Formula & Space group & Case & Method & Remark & Result \\
\hline
germanium & Fd-3m & As substituting for Ge at the (111) coherent twin boundary, q = 0, with its own carrier (heavy-doping limit), referenced to the same site in the bulk & HSE06 on r2SCAN geometries (VASP) & not checked against measurements; the cell has little or no gap & E_site at d = 1.2 Å from the fault center (hexagonal layer) -0.037 eV; E_site at d = 2.1 Å from the fault center (cubic layer) -0.040 eV \\
gallium(III) phosphide & F-43m & In substituting for Ga at the (111) coherent twin boundary, rotation twin, charge state 0, relative to the same site in the bulk & r2SCAN (VASP) & not checked against measurements & site energy at 1.2 Å from the fault center toward the anion face (hexagonal stacking) -0.028 eV; relative energy of the site with local cubic stacking 2.0 Å from the fault midplane on the cation-face side -0.013 eV; site energy at 4.3 Å from the fault center toward the anion face (cubic stacking) 0.001 eV; relative energy of the site with local cubic stacking 5.1 Å from the fault midplane on the cation-face side 0.000 eV; site energy at 7.5 Å from the fault center toward the anion face (cubic stacking) 0.000 eV \\
gallium(III) arsenide & F-43m & Sb_As at the (111) extrinsic stacking fault, 0 charge state, referenced to the corresponding site in the bulk & HSE06 on r2SCAN geometries (VASP) & not checked against measurements & relative energy of the site with local cubic stacking 1.2 Å from the fault midplane on the cation-face side -0.008 eV; site energy at 2.0 Å from the fault center toward the anion face (hexagonal stacking) -0.015 eV \\
silicon carbide & P63mc & Sn_Si at a triple Shockley stacking fault (3SSF) of type (5,3) on (0001), 4H polytype, Zhdanov notation read toward the Si face, charge state 0, relative to the same defect at the bulk h site & HSE06 on r2SCAN geometries (VASP) & not checked against measurements & site energy at 0.9 Å from the fault center toward the anion face (cubic stacking) 0.043 eV; E_site at d = 1.6 Å from the fault center (cation-face side, hexagonal layer) -0.001 eV \\
silicon & Fd-3m & Ti substituting for Si at the (111) coherent twin boundary, 0 charge state, referenced to the corresponding site in the bulk & HSE06 on r2SCAN geometries (VASP) & not checked against measurements & E_site at d = 1.2 Å from the fault center (hexagonal layer) -0.027 eV; E_site at d = 2.0 Å from the fault center (cubic layer) -0.035 eV \\
aluminum & Fm-3m & Ga substituting for Al at the (111) coherent twin boundary, relative to the bulk site & RPBE on rescaled r2SCAN geometries (VASP) & not checked against measurements & E_site at d = 0.0 Å from the fault center (hexagonal layer) -0.029 eV; E_site at d = 2.3 Å from the fault center (cubic layer) -0.004 eV \\